a pair of neutral Ne and Mg atoms in vacuum (lowest-energy electronic solution found, vs. two non-interacting atoms) was studied in scalar-relativistic LDA (remark: not checked against measurements), where its interatomic potential at 0.8 Å equals 88.12 eV, its interatomic potential at 0.9 Å equals 53.13 eV, its interatomic potential at 1 Å equals 31.73 eV, its interatomic potential at 1.1 Å equals 19.05 eV, its interatomic potential at 1.2 Å equals 11.57 eV and its interatomic potential at 1.3 Å equals 7.147 eV.
the gas-phase reaction AsH2(tBu) + HF → AsH(tBu)F + H2 was studied in r²SCAN-D4//PBE0-D3(BJ) (remark: not checked against measurements; the barrier from the reactants' complex may be much higher), where its H<sub>TS</sub> − ΣH(separated reactants) at 298 K, one step equals 182.4 kJ mol⁻¹.
an N vacancy near the interface of Al2O3 on GaN(0001) (1.5 Å into the GaN from interface 1, the Ga face, (0001), of GaN against Al2O3, at a site bonded to 4 Ga) was studied in HSE06 (remark: one site in one model; shallow levels aren't counted; the defect moves or rebonds away from this site; includes a wider rearrangement of the stack), where its stable defect charge at E<sub>F</sub> − E<sub>V</sub> = 0, with E<sub>V</sub> that of GaN equals 3 e and its stable defect charge state at E<sub>F</sub> = E<sub>C</sub> of GaN equals 1 e.
AlH(CH<sub>3</sub>)<sub>2</sub>Cl* + Rh(CO)<sub>2</sub>* -> Rh(CH<sub>3</sub>)(CO)<sub>2</sub>* + AlH(CH<sub>3</sub>)Cl* on Al/Rh-terminated RhAl (110) was studied in harmonic transition-state theory on RPBE//rev-vdW-DF2 (remark: a bond is so stretched that an adsorbate may be little more than its pieces; the barrier may be far too high, as the path may not begin at the reactant's lowest pose), where its base-10 logarithm of the per-site forward rate constant in s⁻¹ at 200 °C and unit coverages equals -2.1, its base-10 logarithm of the per-site forward rate constant in s⁻¹ at 300 °C and unit coverages equals 0.4 and its base-10 logarithm of the per-site forward rate constant in s⁻¹ at 400 °C and unit coverages equals 2.2.
Within ωB97M-V//ωB97X-D3(BJ), the gas-phase dissociation IrOCl3⁻ → IrOCl2 + Cl⁻ (remark: not checked against measurements; a ground state's spin is unsure) is found to have a dissociation energy (T = 0 K) of 2.28 eV.
dissociative electron attachment to gas-phase GeF<sub>4</sub>(PH<sub>3</sub>) giving GeF<sub>3</sub>(PH<sub>3</sub>)⁻ (a weakly bound complex of fragments) + F was studied in ωB97M-V//ωB97X-D3(BJ) (remark: not checked against measurements), where its minimum energy thermochemically required for the reaction at 0 K equals 1.25 eV.
the elementary step CH<sub>3</sub>NC(CH<sub>2</sub>)NCH<sub>3</sub>* → CH<sub>3</sub>NCCH<sub>2</sub>* + CH<sub>3</sub>N* on Si-terminated IrSi(011) (b < a < c setting) was studied in optB88-vdW//rev-vdW-DF2 (remark: the same calculation in rev-vdW-DF2 missed its lab check), where its intrinsic activation energy of the surface step, from the adsorbed reactant equals 1.19 eV.
a-InGaZnO<sub>4</sub> with interstitial O (at a site where it rests at charge 0 as a peroxide ion, with O bonded to Ga at 1.99 Å, Zn at 2.06 Å, In at 2.30 Å, and O bonded to Zn at 1.99 Å, Zn at 2.20 Å) was studied in HISS (remark: a learned potential made the glass; not checked against measurements, and a related check on crystals missed; one site in one model), where its (0/2-) level's depth below the conduction band minimum equals 1.75 eV and its (0/2-) level relative to the valence band maximum equals 1.52 eV.